Computed values

Formula; Case; Theory; Remark; Shortest bond from adsorbate Br to surface Zn [Å]; Shortest bond from adsorbate H to surface O [Å]
HBr adsorbed on the bare a-InGaZnO4 surface (a = amorphous); coverage 0.86 per nm², reacted: split into Br (on Zn) and H (on O), 1 Br-H bond opened; r²SCAN+rVV10; one small patch, and a learned potential made the glass; 2.44; 0.98